Computed values

We ran DFT-r2SCAN on Ta$_{2}$Ge in I4/mcm, #140 and found that its electronic DOS in a window of about ±0.4 eV centered on the Fermi energy is 0.557 states/eV per atom.
We ran mBEEF on a neutral Hf-site vacancy (site 1 of 5) in HfSeTe in P1, #1 (30-atom supercell, referenced to the pure elements) (remark: doubtful: it includes the strain energy of another functional's geometry) and found that its formation enthalpy is 4.58 eV.
We ran DFT-r2SCAN on KNaRu$_{2}$O$_{6}$(001) in C2/c, #15 (film thickness 3.4 Å) (remark: not the ground state; doubtful) and found that its ionization energy is 4.42 eV.
When VCrFeSi(110) in F$\bar{4}$3m, #216 (film thickness 4.0 Å) is calculated with rMS-RPBEl (remark: doubtful), the electronic DOS in a window of about ±0.2 eV centered on the Fermi energy is 0.485 states/eV per atom, the DOS spin polarization near E$_{F}$ is -22.63 % and the maximum spin magnetic moment on a single atom is 2.741 Bohr magnetons.